First-principles data

compound	symmetry	case	theory	remark	result
methylated amorphous SiO2 (a model of SiOCH), with 2.8 Si-CH3 and 1.4 OH per nm²	-	reaction OH* + phenol → OPh* + H2O, 1.45 nm² cell	r2SCAN+rVV10	one patch of a glass that a learned potential made; the slab may have a lower form	d(Si–O) of the new bond in the product 1.62 Å
the reaction 1/2 [CoCl2]2(g) + 3 SiH4(g) → CoSi2(s) + SiCl2(g) + 6 H2(g)	-	-	ωB97M(2) with measured sublimation enthalpies and rev-vdW-DF2's formation energy of the solid	the same calculation in ωB97M-V missed its lab check	ΔH_rxn(298 K) -1.96 eV
CH3N(C)CH2C(ads) on CoAl(110) with Al/Co termination	-	-	optB88-vdW//rev-vdW-DF2	the same calculation in rev-vdW-DF2 missed its lab check	E_f [CH4(g)/NH3(g)/H2(g) reference] 3.94 eV
a free-standing (-111) film of 6 cation layers cut from monoclinic (P21/c) HfO2	-	bare, doped with 2 In for Hf and 1 O vacancy per 44 Å² cell, dopants in the outermost cation layer	PBEsol on r2SCAN+rVV10 geometries	the same calculation in r2SCAN+rVV10 missed its lab check	segregation energy from the film's middle (negative if favorable) -0.952 eV per In
gaseous Hf(OH)⁻	-	triplet, anion of: hydroxohafnium	ωB97X-D3(BJ)	more diffuse functions might bind the anion more; the ion is at best metastable	Hf–O distance 1.960 Å
vacancy-compensated antipolar Pbca-HfO2 (6.25 cation% Y, 3.12 cation% Si, 1.56% of O sites vacant)	-	zero external stress, random alloy modelled by one Hf29Y2SiO63 SQS	r2SCAN+rVV10	-	volume per cation site 33.16 Å3
gaseous WCl	-	name: tungsten monochloride	ωB97X-D3(BJ)	-	zero point energy (ZPE) 0.024 eV; harmonic vibrational wavenumber 387 cm-1
α-Al2O3	R-3c	Si on Al's site, charge 0, spin 1/2, about C3 symmetry, nucleus: O with 3 Al at 1.80 to 1.92 Å, 2.32 Å from the atom with the most spin, mean of 3 alike	HSE	this charge is never the stable one	¹⁷O Fermi contact term -101 MHz; ¹⁷O anisotropic hfi parameter (A∥ − a)/2 -12.3 MHz; quadrupolar coupling constant χ of oxygen-17 2.42 MHz; quadrupolar asymmetry parameter η_Q 0.77; atomic spin population (Voronoi partitioning) 0.089 electrons; s-orbital spin population in the atom's PAW sphere 0.011 electrons
aqueous [Ru(NH3)2(H2O)4]²⁺	-	octahedral, singlet	B3LYP-D4/C-PCM with no outer waters	-	ruthenium–nitrogen bond distance for the ammine ligand 2.102 Å; shortest Ru–O(water) distance 2.145 Å; largest Ru–O_w bond distance 2.191 Å
O-deficient orthorhombic Pca2_1 HfO2 with uncompensated vacancies on 1.56% of the O sites	-	(001) film at -2% biaxial strain, Hf32O63 cell, uniform polarization reversal with the polar and spacer layers swapping roles	r2SCAN+rVV10	not checked against measurements	barrier height for polarization switching 86.8 meV per formula unit; energy of the switched state relative to the initial state, with the dopant sites unchanged 6.3 meV per formula unit; spontaneous polarisation along c, taken as half the switched charge 60.6 μC cm⁻²
isolated germanium atom adsorbed on the graphene basal plane	-	-	r2SCAN+rVV10	-	nearest-neighbour distance to C at the preferred adsorption site 2.47 Å; z_ad − z_top(clean) at the lowest-energy site 2.56 Å; Bader charge at the most stable site 0.10 e; magnitude of the adatom's Hirshfeld magnetic moment (spin only) at the lowest-energy site 1.53 μB
non-crystalline In-Zn oxide of metal composition In:Zn = 1:1	-	O atom (neighbours Zn at 1.97 Å (which has 4 O), Zn at 2.04 Å (4 O), Zn at 2.07 Å (4 O), In at 2.12 Å (4 O); 3.04 Å from the defect) at an O vacancy (charge +1; the missing O was bonded to 4 In; nearest metals In at 2.1 Å, In at 2.3 Å, In at 2.4 Å, In at 2.4 Å and Zn at 3.3 Å)	r²SCAN	not checked against measurements; a learned potential made the glass; it may ionize in a larger cell; this form is never the stable one in HSE06	¹⁷O isotropic hyperfine coupling constant -51.6 MHz; ¹⁷O HFC tensor principal value of least magnitude -42.5 MHz; principal value of A(¹⁷O) with the second-largest magnitude -42.7 MHz; largest-magnitude ¹⁷O A-tensor principal component -69.5 MHz